DFT results

F$_{8}$Hg$_{2}$Na$_{3}$ [C2/m] by r²SCAN -> states at Fermi level with spin-orbit coupling 0.43 per eV per atom
InPt$_{7}$Si$_{2}$ [I4/mmm] by r²SCAN -> states at Fermi level with spin-orbit coupling 0.29 per eV per atom
NiPd4Au2 [Cmmm] by r²SCAN -> states at Fermi level with spin-orbit coupling 0.61 per eV per atom
Ac$_{2}$AgO$_{8}$Os [P-1] by r²SCAN -> states at Fermi level with spin-orbit coupling 0.20 per eV per atom
Ga$_{3}$In$_{2}$Sn$_{2}$ [P-1] by r²SCAN -> states at Fermi level with spin-orbit coupling 0.34 per eV per atom
NpO$_{8}$Pb$_{2}$Tl [Cmmm] by r²SCAN -> states at Fermi level with spin-orbit coupling 0.16 per eV per atom
Au$_{2}$FeY$_{5}$ [Pbam] by r²SCAN -> states at Fermi level with spin-orbit coupling 0.81 per eV per atom
hexagonal LiPt3B [P-62m] by r²SCAN -> states at Fermi level with spin-orbit coupling 0.32 per eV per atom, cohesive energy with spin-orbit coupling 5.17 eV/atom
Au$_{2}$Cu$_{3}$Pd$_{4}$ [C2/m] by r²SCAN -> states at Fermi level with spin-orbit coupling 0.48 per eV per atom
IrMoRhW [Pmmm] by r²SCAN -> states at Fermi level with spin-orbit coupling 0.44 per eV per atom
Au2Bi3 [P63/mmc] by r2SCAN+rVV10 -> states at Fermi level with spin-orbit coupling 0.39 per eV per atom
Ga$_{3}$Sb$_{4}$Zn [I-42m] by r2SCAN+rVV10 -> states at Fermi level with spin-orbit coupling 0.30 per eV per atom